First-principles data

Cu2SiS3 [Cmc2_1, #36], vanadium-for-Si substitution, 1 in every 6 substituted | HSE06 | theoretical occupied-unoccupied gap: 0.795 eV | total spin magnetic moment of the cell: 1 μ_B | highest spin magnetic moment among all atomic sites: 1.189 μ_B